Calculated properties

crystal & space group & case & theory & result \\
\hline
InGaN$_2$ & P3m1, #156 & -1% uniaxial deformation along [11$\bar{2}$0] & PBE+D3 & energy relative to the unstrained structure 0.821 meV atom⁻¹; uniaxial stress (tension positive) -1.815 GPa \\
PtSe$_2$ & - & free-standing 2D crystal, in-plane uniaxial ε = +1.2%, ⊥ shortest lattice translation & PET-OMat-S (machine-learned potential) & energy relative to the unstrained structure 1.037 meV atom⁻¹; uniaxial stress as force per unit width (positive for tension) 0.688 N/m \\
ScGa2AlO6 & Cm & -0.75% biaxial strain in the (100) plane & MACE-MPA-0 (machine-learned potential) & energy relative to the unstrained structure 0.833 meV atom⁻¹; average in-plane stress (tensile positive) -1.704 GPa \\
In3GaTe2Se2 & P3m1 & -2.4% biaxial strain in the (0001) plane & PBE+D3(BJ) & energy relative to the unstrained structure 7.878 meV atom⁻¹; average in-plane stress (tensile positive) -1.772 GPa \\
Li2Al2SiGe3O12 & P1 & -0.8% uniaxial strain along [100] & rigid-ion Morse (force field) & energy relative to the unstrained structure 0.320 meV atom⁻¹; uniaxial stress (tension positive) -1.187 GPa \\
LiTl$_3$Ga$_3$Bi & P4mm, #99 & +2.4% shear deformation between [110] and [001] & DFT (PBEsol) & energy relative to the unstrained structure 0.513 meV atom⁻¹; σ$_{shear}$ 0.338 GPa \\
HgS & P63mc & +2% uniaxial strain along [11-20], other dimensions held & Stillinger-Weber (force field) & energy relative to the unstrained structure 3.163 meV atom⁻¹; uniaxial stress (tension positive) 1.992 GPa \\
cubic BaFeO$_3$ & - & (001) plane strained biaxially by -0.5% & MACE-MPA-0 (machine-learned potential) & energy relative to the unstrained structure 0.404 meV atom⁻¹; average in-plane stress (tensile positive) -0.996 GPa \\